HfZrCu2Ga2 (P-3m1) by r²SCAN -> atomic volume 16 Å³ per atom
Sc₅RuAg₄ intermetallic (P4/mmm) by PET-OMat-S (machine-learned potential) -> isotropic shear modulus μ (Hill approximation) 34.34 GPa, VRH Young's modulus 91.11 GPa, elastic constant C11 128.3 GPa, elastic constant C12 68.42 GPa, elastic constant C13 71.48 GPa, elastic constant C33 110.6 GPa
CoNiCu3 (Imm2) by PET-OMat-S (machine-learned potential) -> atomic volume 11 Å³ per atom
Mo₂CoGe (molybdenum cobalt germanide) (F4̄3m) by RPA@PBEsol (remark: doubtful: it includes the strain energy of another functional's geometry) -> ΔHf 0.1 eV atom⁻¹